According to r²SCAN+rVV10, a single W atom adsorbed on a pseudomorphic Cu bilayer on Ru(0001) (remark: this method missed its lab check on metal adatoms; functionals disagree on its spin; the added element's arrangement is assumed; one such structure, met by chance) has an adsorption energy of the atom from vacuum, after it has incorporated into or reconstructed the surface of -4.954 eV.
According to DFT-PBEsol, a single Ru adatom on Cu(111) with Ru in a quarter of its top layer (remark: the same calculation in r2SCAN+rVV10 missed its lab check on metal adatoms; functionals disagree on its spin; the added element's arrangement is assumed; one such structure, met by chance) has an adsorption energy of the atom from vacuum, after it has incorporated into or reconstructed the surface of -5.342 eV.
According to r²SCAN+rVV10, an adsorbed W monomer on compressively strained Au(111) (3%, biaxial) (remark: this method missed its lab check on metal adatoms; a lower site may have been missed; one such structure, met by chance) has an adsorption energy of the atom from vacuum, after it has incorporated into or reconstructed the surface of -5.214 eV.
At the r²SCAN+rVV10 level, an adsorbed Si monomer on TiN(111) precovered with one monolayer of F in the positions of the next N atoms (remark: not checked against measurements; functionals disagree on its spin; an idealized termination; one such structure, met by chance) shows an adsorption energy of the atom from vacuum, after it has incorporated into or reconstructed the surface of -2.833 eV.